Calculated properties

Formula; System; Method; Remark; ΔE_seg for the most stable segregation site, bulk Ag substitutional reference (negative = attractive) [eV]
Cl at the Σ11 (113)[1-10] symmetric tilt grain boundary in fcc Ag; one solute atom per 0.70 nm²; r2SCAN; this method missed its lab check; -0.20